When ordered Na$_{0.25}$Li$_{0.5}$K$_{0.25}$I (I-42m) is calculated with HSE, the theoretical energy band gap is 4.81 eV.